Formula, Space group, System, Functional, "Longitudinal modulus, as AMSET was given it [GPa]"
chalcopyrite AlLiTe2, -, -, strained cells' stresses (r²SCAN), 50
trigonal ordered MoSe0.5S1.5, P3m1, -, strained cells' stresses (r²SCAN+rVV10), 108
monoclinic K2Sb4S7, C2/c, -, strained cells' stresses (r²SCAN+rVV10), 38
Li2HgSnTe4, I-42m, -, strained cells' stresses (r²SCAN+rVV10), 43
ZrCuSiAs-type ZnLaAsO, -, "temperature: 300, bands: hse06, carriers: electrons, doping: 19", strained cells' stresses (r²SCAN), 132
CdI2-type SnSe2, -, "temperature: 900, bands: hse06, carriers: holes, doping: 19", strained cells' stresses (r²SCAN+rVV10), 59
chalcopyrite-type CuPN2, -, -, strained cells' stresses (r²SCAN), 365
orthorhombic GaScTe3, Cmc2_1, -, strained cells' stresses (r²SCAN+rVV10), 50
Ca2BiScO6, P21/c, -, strained cells' stresses (r²SCAN), 253
tetragonal AgLaOS, P4/nmm, "temperature: 900, bands: hse06, carriers: holes, doping: 19", strained cells' stresses (r²SCAN), 130
tetragonal In10CuAgS16, P-4m2, -, strained cells' stresses (r²SCAN), 108
orthorhombic BiAg2O3, Pnn2, -, strained cells' stresses (r²SCAN), 125
CuGa3As2Te2, C2, "temperature: 600, bands: hse06, carriers: electrons, doping: 19", strained cells' stresses (r²SCAN), 107
monoclinic ordered Sr0.2Ca0.8O, C2/m, "temperature: 300, carriers: electrons, doping: 19", r²SCAN, 210
tetragonal In5CuSe4S4, P-42m, -, strained cells' stresses (r²SCAN), 60
monoclinic CuLa3O6, P2/m, -, strained cells' stresses (r²SCAN+U), 199